First-principles data

PET-MAD-S 1.6 (machine-learned potential) gives wurtz-stannite copper zinc silicon sulfide (biaxially strained by +0.75% in the (001) plane) an energy relative to the unstrained cell of 1.002 meV/atom and a mean in-plane stress, positive in tension of 1.184 GPa.
PET-OMat-S+D3(BJ) (machine-learned potential) predicts that delafossite silver indium oxide (space group R-3m) (ε_[11-20] = -1%, uniaxial) has an energy relative to the unstrained cell of 0.591 meV/atom and a uniaxial stress, positive in tension of -1.280 GPa.